formula & space group & theory & net moment [μB/atom] \\
\hline
NaO$_{8}$Pa$_{3}$ & R$\bar{3}$m, #166 & optB86b-vdW & 0.00 \\
H$_{2}$KNa & I4$_{1}$/amd, #141 & r²SCAN+rVV10 & 0.00 \\